First-principles data

compound & space group & system & method & result \\
\hline
tetragonal BiOCl & P4/nmm & sheet, 2 layers & r²SCAN+D3(BJ) & E$_{vac}$ − E$_{VBM}$ 7.7 eV \\
CoCu$_2$Al$_3$ & P3m1 & (11$\bar{2}$0) surface, 8.2 Å film & r²SCAN+rVV10 & vacuum work function 4.3 eV \\
Nb$_2$Pt & P4/nmm & - & HISS & volume per atom 17 Å^3/atom \\
La$_2$Pd$_6$B & P$\bar{3}$m1 & - & GGA-PBEsol & N(E) within ~0.4 eV of E$_F$ 0.331 states/eV per atom \\